Calculated properties

[RPA@PBEsol//r2SCAN+rVV10] AlCl3 adsorbed on hydroxylated monoclinic HfO2(001), with 7.6 bridging OH per nm², coverage 0.95 per nm², intact (remark: not checked against measurements; counts from the monomer, though the vapour can be largely dimers; at best metastable, as a reacted form is lower in r2SCAN+rVV10): binding energy to the surface (negative if bound) = -2.55 eV
[ωB97M(2)//PBE0-D3(BJ)] the gas-phase reaction Ge(OEt)4 → GeH(OEt)3 + MeCHO (remark: not checked against measurements): ΔH‡ (298 K), one step = 257.8 kJ/mol
[DFT (r2SCAN)] O vacancy with added NH near the interface of amorphous Al2O3 on bixbyite In2O3(001), in the bixbyite In2O3 region, d = 0.0 Å from interface 1 (remark: one site in one model; shallow levels aren't counted): charge state stable throughout the bixbyite In2O3 bandgap = 0.00 e
[r2SCAN ΔSCF on r2SCAN+rVV10 geometries] clean NiAl(110), F atom (in C4F4; bonded to C; F-C 1.31 Å; one of 2 alike) of reacted hexafluorobutadiene (split into 2 × F (on Al) and C4F4 (on Al and Ni)), adsorbed at an areal density of 1.08/nm² (remark: not checked against measurements; other products may be lower): F 1s core-electron binding energy (CEBE) shift vs. isolated C4F6 (F attached to C, 1.31 Å from the adjacent heavy atom), with the work function of the surface without adsorbate added = -2.53 eV, initial-state part of the F 1s shift (relative to F bonded to C in gaseous C4F6, 1.31 Å from its heavy neighbour, after adding the adsorbate-free surface's work function) = -0.16 eV, final-state (screening) part of the F 1s shift (relative to F bonded to C in gaseous C4F6, 1.31 Å from its heavy neighbour, after adding the adsorbate-free surface's work function) = -2.37 eV